DFT results

With r²SCAN+rVV10, we obtain for a T-phase (P42/nmc) Hf0.5Zr0.5O2 (001) film with 4 layers of metal ions and vacuum on both sides (indexed on a 3.6 × 3.6 × 5.2 Å cell, Hf and Zr in alternate planes, with 2 H2O taken up on each face per 26 Å² cell) (remark: not checked against measurements; it may have no barrier to the lower form; sensitive to the arrangement of H; only metastable) an effective coordination number in cation layer 1, counted from the surface with the higher vacuum level of 7.8, an effective coordination number in cation layer 2, counted from the surface with the higher vacuum level of 6.6, an effective coordination number in cation layer 3, counted from the surface with the higher vacuum level of 7.2 and an effective coordination number in cation layer 4, counted from the surface with the higher vacuum level of 7.3. Calculations on a free-standing (111) film of 2 cation layers cut from polar orthorhombic (Pca21) ZrO2 (polar axis c, with 1 × (OH⁻ added on the positive face and H⁺ added on the negative face) per 46 Å² cell) with r²SCAN+rVV10 (remark: not checked against measurements) yield an effective co-ordination number of cation layer 1, counting inwards from the face with positive bound polarisation charge of 6.0 and an effective co-ordination number of cation layer 2, counting inwards from the face with positive bound polarisation charge of 5.8. Calculations on a substrate-free HfO2 film with a thickness of 4 cation layers, cut parallel to the (011) plane of the polar Pca21 crystal (polar axis c, with 1 × (OH⁻ added on the positive face and H⁺ added on the negative face) per 37 Å² cell) with r²SCAN+rVV10 (remark: not checked against measurements) yield an effective co-ordination number of cation layer 1, counting inwards from the face with positive bound polarisation charge of 5.6, an effective co-ordination number of cation layer 2, counting inwards from the face with positive bound polarisation charge of 6.5, an effective co-ordination number of cation layer 3, counting inwards from the face with positive bound polarisation charge of 6.7 and an effective co-ordination number of cation layer 4, counting inwards from the face with positive bound polarisation charge of 5.2.